Simulation summary

KS₂Se₂SiY (P2₁); MACE-MPA-0 (machine-learned potential); polycrystalline transverse sound velocity 1.919 km s⁻¹; Debye temperature Θ_D from the average sound velocity 210.9 K
C₂In₁₂N₃P (P1); PET-MAD-S 1.6 (machine-learned potential); polycrystalline transverse sound velocity 1.932 km s⁻¹; Debye temperature Θ_D from the average sound velocity 244.7 K
AsGa₂In₃NSb₃ (P1); SevenNet-l3i5+D3(BJ) (machine-learned potential); polycrystalline transverse sound velocity 1.725 km s⁻¹; Debye temperature Θ_D from the average sound velocity 193.1 K
MnFePt6Ni (Fmm2); MACE-MPA-0 (machine-learned potential); polycrystalline transverse sound velocity 2.166 km s⁻¹; Debye temperature Θ_D from the average sound velocity 295.9 K